compound & symmetry & system & theory & result \\
\hline
orthorhombic C1 Si5 Sn2 & Cmm2, orthorhombic & uniaxial strain ∥ [100]: -2% & PET-OMAD-S (machine-learned potential) & strain energy 3.085 meV per atom; uniaxial stress (+ tensile, − compressive) -2.203 GPa \\
orthorhombic Co3 Fe2 Pt1 & Cmmm, orthorhombic & ε$_{biax}$ = +1.6% in the (100) plane, all other strains zero & EAM (force field) & strain energy 8.943 meV per atom; mean in-plane stress (negative in compression) 7.497 GPa \\
SiO2 & P6222 & +3% biaxial strain in the (11-20) plane, other dimensions held & PBE+D3(BJ) & strain energy 21.54 meV per atom; mean in-plane stress (negative in compression) 7.980 GPa \\
rhombohedral Cr2 Te3 & R$\bar{3}$, rhombohedral & -1% (11$\bar{2}$0) biaxial strain & MACE-MPA-0 (machine-learned potential) & strain energy 1.244 meV per atom; mean in-plane stress (negative in compression) -0.781 GPa \\